Calculations on AgSn2Se3 (Immm) with r²SCAN yield a maximum first-shell Sn–neighbour separation r_max of 2.920 angstrom.
With rev-vdW-DF2, we obtain for Sn2PtS3Se3 (P3m1) (uniaxial [1-100] strain of +1%) an E(ε) − E(0) of 0.742 meV atom⁻¹ and a uniaxial stress (tension positive) of 1.017 GPa.
Calculations on carbon dioxide (CO2) (Pa-3) (at 1.5 GPa) with DFT-LDA (remark: doubtful) yield a harmonic mean of the directional hole effective masses of 4.243 m_e.
Calculations on FrRb2NbTe4 (I-42m) with HSE yield a calculated energy band gap of 1.86 eV.
Calculations on yttrium orthotantalate (YTaO4) (Cmc21) (+3% uniaxial deformation along [001], cell otherwise fixed) with r²SCAN yield a m_e* of 1.57 m_e.
Calculations on Ru6In5P (Immm) with HSE yield an atomic volume of 15.6 Å^3/atom.
Calculations on Sc4IrAg2Zn (R-3m) (at 4 GPa) with r²SCAN yield an atomic volume of 18.0 Å^3/atom.
Calculations on NaYIn2I6 (R3) with SevenNet-l3i5 (machine-learned potential) yield a formation enthalpy of -1.11 eV/atom.
With HSE, we obtain for MgCdCu3Sn (P63mc) a calculated energy band gap of 0.00 eV.
Calculations on Ca2Ge3O8 (C2/m) with SevenNet-l3i5 (machine-learned potential) (remark: without LO-TO splitting) yield a top zone-centre optical mode of 666 cm-1.
Calculations on Al2Te2ClBr (Cm) with rVV10 yield a B_0 of 15 GPa.
With HSE, we obtain for Lu2TeS (R-3m) an elastic stiffness coefficient c13 of 58.24 GPa, an elastic stiffness coefficient c33 of 139.7 GPa, an elastic stiffness coefficient c44 of 59.79 GPa, a ν_H of 0.314, a polycrystalline longitudinal elastic wave velocity v_l of 3.782 km s⁻¹ and an isotropic aggregate V_S of 1.970 km s⁻¹.
Calculations on C6H8F4Hg2N2 (P-1) with PET-MAD-S 1.6+D3(BJ) (machine-learned potential) (remark: without LO-TO splitting) yield a top zone-centre optical mode of 3196 cm-1.
With DFT-LDA, we obtain for Pt3SeS3Te2 (P3m1) (remark: doubtful: it includes the strain energy of another functional's geometry) a formation enthalpy of -0.41 eV/atom.
Calculations on Na3TaSe4 (I-42m) with GGA-PBEsol yield an atomic volume of 31.9 Å^3/atom.
With HSE, we obtain for ZnNbVO6 (Cm) (uniaxial [100] strain of +2%) a calculated energy band gap of 4.01 eV.